Simulation summary

We ran r2SCAN+SOC on monoclinic HfNb₅ in C2/m, no. 12 and found that its average DOS within approximately ±0.2 eV of the Fermi level is 1.439 states/eV per atom.
When hexagonal Mo₃Ta₄ in P6/mmm, no. 191 is calculated with r2SCAN (remark: without LO-TO splitting), the highest-frequency Γ mode without LO–TO splitting is 318 cm^-1.